Calculated properties

- α-cristobalite SiO2(101) surface with 4.9 single silanol groups per nm², band of the Si-O stretch of OH bonded to Si (mixed with the motion of the slab's own bonds; the lower in wavenumber of 2 such; one mode per cell) at the reacting site before the step O-HfCl3* + N2H4 → O-HfCl2(NHNH2)* + HCl (earlier: HfCl4 binds at O-H and loses Cl as HCl), 1.6 nm² surface cell: r2SCAN+rVV10 (remark: not checked against measurements) IR intensity per cell with the field normal to the surface 38 km/mol
- β-Si3N4(0001) with 6.0 NH2 and 6.0 NH per nm², band of the rock of NH2 bonded to Si (2 modes per cell) at the reacting site after the step N-H* + Si(nPr)(OMe)3 → N-Si(nPr)(OMe)2* + MeOH, 1.5 nm² cell: r2SCAN+rVV10 (remark: not checked against measurements; the product may have lower forms) IR intensity per cell with the field normal to the surface 21 km/mol
- otherwise clean Si(001)-2×1, band of the bend of SiH bonded to two Si and Sn (the higher in wavenumber of 2 such; one mode per cell) at the reacting site before the step H* + H* → H2(g) (at the two atoms of one dimer (Si-H and Sn-H)), 2.4 nm² cell: PBEsol (remark: not checked against measurements; rough, from few k-points) IR intensity per cell summed over both in-plane directions 420 km/mol
- clean (0001) surface of ruthenium, band of the rock of CH3 bonded to C (4 modes per cell) at the reacting site after the step ZnEt* → Zn* + Et* (earlier: ZnEt2 dissociates at its bond to Et), 1.0 nm² surface cell: r2SCAN+rVV10 (remark: not checked against measurements; the product may have lower forms) IR intensity per cell with the field normal to the surface 0.5 km/mol
- aminated monoclinic HfO2(001) with 3.8 bridging NH2 and 3.8 bridging OH per nm², band of the bend of OH bonded to three Hf (the higher in wavenumber of 2 such; one mode per cell) at the reacting site after the step N-H* + HfCl4 → N-HfCl3* + HCl, 1.1 nm² surface cell: PBEsol (remark: not checked against measurements; the product may have lower forms) IR intensity per cell with the field normal to the surface 1.0 km/mol
- bare Ir(111), band of the C-H stretch of CH3 bonded to N (the lower in wavenumber of 2 such; 3 modes per cell) at the reacting site after the step Hf(NMe2)4 → Hf(NMe2)3* + NMe2*, 1.0 nm² cell: r2SCAN+rVV10 (remark: not checked against measurements; the product may have lower forms) IR intensity per cell with the field normal to the surface 0.5 km/mol
- a-InGaZnO4 terminated by OH at an areal density of 6.9 nm⁻², band of the skeletal bend at Al bonded to four O (the lower in wavenumber of 2 such; 4 modes per cell) at the reacting site after the step O-AlMe(OiPr)* + H2O → O-Al(OH)(OiPr)* + CH4 (earlier: AlMe2(OiPr) monomer binds at O-H and loses Me as CH4), 1.2 nm² surface cell: rev-vdW-DF2 (remark: not checked against measurements; one small patch, and a learned potential made the glass; the product may have lower forms) IR intensity per cell with the field normal to the surface 23 km/mol
- NH2/H-terminated AlN(10-10) (one NH2 on each surface Al, one H on each surface N), band of the scissor of NH2 bonded to Al (the lower in wavenumber of 2 such; 2 modes per cell) at the reacting site after the step N-H* + N-Hf(NH2)3* → (N)2Hf(NH2)2* + NH3 (earlier: HfCl4 binds at N-H and loses Cl as HCl, then NH3 replaces the grafted group's Cl with NH2, releasing HCl (three times)), 0.9 nm² surface cell: rev-vdW-DF2 (remark: not checked against measurements; the product may have lower forms) IR intensity per cell with the field normal to the surface 38 km/mol
- bare Mo(110), band of the rock of CH2 bonded to C and three Mo (one mode per cell) at the reacting site after the step Et* → CH2=CH2* + H* (earlier: Et is adsorbed alone), 1.1 nm² cell: r2SCAN+rVV10 (remark: not checked against measurements; the product may have lower forms) IR intensity per cell with the field normal to the surface 0.1 km/mol